Simulation summary

According to DFT-r2SCAN, Cu3Zn3Ga (space group Cmmm) has an absorption of a small sphere in water (400 to 700 nm) of 21 μm²/μm³ and an absorption of a small sphere in water (700 to 1350 nm) of 1.3 μm²/μm³. According to DFT-r2SCAN, Zr2AuSb3 (space group P-4m2) has an absorption of a small sphere in water (400 to 700 nm) of 12 μm²/μm³ and an absorption of a small sphere in water (700 to 1350 nm) of 5.6 μm²/μm³. At the DFT-r2SCAN level, Th2Ni4ZnSi3 (space group P-4m2) shows an absorption of a small sphere in water (400 to 700 nm) of 16 μm²/μm³ and an absorption of a small sphere in water (700 to 1350 nm) of 6.5 μm²/μm³. According to DFT-r2SCAN, Nb2RhZn (space group P4/mmm) has an absorption of a small sphere in water (400 to 700 nm) of 15 μm²/μm³ and an absorption of a small sphere in water (700 to 1350 nm) of 3.2 μm²/μm³. At the DFT-r2SCAN level, CoSn2 (space group Fm-3m) shows an absorption of a small sphere in water (400 to 700 nm) of 14 μm²/μm³ and an absorption of a small sphere in water (700 to 1350 nm) of 7.3 μm²/μm³. At the DFT-r2SCAN level, Sc6GeAs2S3 (space group C2/m) shows an absorption of a small sphere in water (400 to 700 nm) of 16 μm²/μm³ and an absorption of a small sphere in water (700 to 1350 nm) of 12 μm²/μm³. At the DFT-r2SCAN level, Y2CuAg3 (space group P4mm) shows an absorption of a small sphere in water (400 to 700 nm) of 19 μm²/μm³ and an absorption of a small sphere in water (700 to 1350 nm) of 7.3 μm²/μm³. According to r2SCAN+rVV10, La2GaTe (space group P4/mmm) has an absorption of a small sphere in water (400 to 700 nm) of 24 μm²/μm³ and an absorption of a small sphere in water (700 to 1350 nm) of 11 μm²/μm³. According to DFT-r2SCAN, HfZr3Fe4 (space group P4/mmm) has an absorption of a small sphere in water (400 to 700 nm) of 11 μm²/μm³ and an absorption of a small sphere in water (700 to 1350 nm) of 4.2 μm²/μm³. According to r2SCAN+rVV10, La6Co2Pd (space group P-31m) has an absorption of a small sphere in water (400 to 700 nm) of 17 μm²/μm³ and an absorption of a small sphere in water (700 to 1350 nm) of 5.5 μm²/μm³. According to DFT-r2SCAN, ZrPdSi (space group P21/m) has an absorption of a small sphere in water (400 to 700 nm) of 12 μm²/μm³ and an absorption of a small sphere in water (700 to 1350 nm) of 3.5 μm²/μm³. According to DFT-r2SCAN, Ca8NiAu2 (space group C2/m) has an absorption of a small sphere in water (400 to 700 nm) of 51 μm²/μm³ and an absorption of a small sphere in water (700 to 1350 nm) of 6.5 μm²/μm³.